DFT results

rhombohedral CoNi2Ru2Si10 (R3m) (at 4 GPa) was studied in r²SCAN, where its relative volume change equals -2.087 %.
Within PBE, α-CW (at 4 GPa) is found to have a relative volume change of -1.010 %.
tetragonal ordered PbS0.2Te0.8 (I4/mmm) (at 2 GPa) was studied in PBE, where its relative volume change equals -4.459 %.
Within PBE+D3(BJ), orthorhombic O3Se3W2 (Cmm2) (at 2 GPa) is found to have a relative volume change of -10.53 %.
hexagonal AlB7P8 (P-6m2) (at 3 GPa) was studied in PBE+D3(BJ), where its relative volume change equals -7.399 %.
Within PBEsol, Ni2PtCuAl2 (P-4m2) (at 10 GPa) is found to have a relative volume change of -6.276 %.
Within PBE, CaRuO2Se (P4/mmm) (at 15 GPa) is found to have a relative volume change of -10.99 %.
Within PBE, tetragonal C2ScTlZn (P-4m2) (at 5 GPa) is found to have a relative volume change of -7.603 %.